Calculated properties

With RPA+rSE@PBEsol//r2SCAN+rVV10, we obtain for SiCl$_4$ on the α-cristobalite SiO$_2$(101) facet with 4.9 F atoms per nm² (molecular adsorption, coverage 0.61 nm⁻²) (remark: not checked against measurements) an adsorption energy, negative when adsorption is favourable of -0.33 eV.